Simulation summary

1. NiMnCo2Fe6 (space group #107), I4mm order with 57% unlike pairs: MEAM (force field) configurational energy relative to the ordered P4mm structure containing 0% unlike pairs -4.003 meV/atom